DFT results

PtCu9Au2 (space group P4/mmm)
functional: DFT-r2SCAN
unscreened free-electron (Drude) plasma energy: 6.28 eV
minimum unscreened plasma energy over polarizations: 6.14 eV
plasmonic quality factor −ε1/ε2 at 633 nm: 0.92
absorptance averaged over the solar spectrum in the opaque limit: 26 %
fraction of daylight transmitted by a 10-nm-thick film: 32 %
spectral width of the hyperbolic regime: 0.00 eV